{"formula": "LiCoNi", "sg": "P-3m1", "xc": "DFT (r2SCAN)", "mean atomic volume [Å3/atom]": 11.6}
{"formula": "Ba2BiNbO6", "sg": "Cmc21", "xc": "DFT (r2SCAN)", "mean atomic volume [Å3/atom]": 19.7}